[r2SCAN0] Ga₄AlAs₅ (Cm, monoclinic), Fe_Ga (site 2 of 4), site fraction 1/12 (remark: doubtful: the moment doesn't fit the electron count, so bands are partly filled on this k-mesh): theoretical energy of the lowest unoccupied state relative to the highest occupied state = 0.000 eV, total spin moment per cell = 4.5 μ_B, largest atomic spin magnetic moment = 3.757 μ_B
[GGA-PBE] Li6LaYBi4 (P2/m), neutral Y-on-Li antisite (site 3 of 4), 24-atom cell: theoretical energy of the lowest unoccupied state relative to the highest occupied state = 0.000 eV
[GGA-PBE] Y₂Sc₃N₅ (R3̄m, rhombohedral): theoretical energy of the lowest unoccupied state relative to the highest occupied state = 0.000 eV
[rev-vdW-DF2] PdTe2 (Pa-3), Cl substituting for Te, 1 in 16: theoretical energy of the lowest unoccupied state relative to the highest occupied state = 0.000 eV